Computed values

| Formula | Space group | System | Theory | Result |
|---|---|---|---|---|
| AlHfRhRu | F-43m | - | r²SCAN | bulk elastic modulus 217 GPa |
| ordered Ba₀.₇₅Sr₀.₂₅O | Pm-3m | under +3% shear between [110] and [001] | rigid-ion Morse (force field) | strain energy 1.069 meV per atom; σ_shear 0.573 GPa |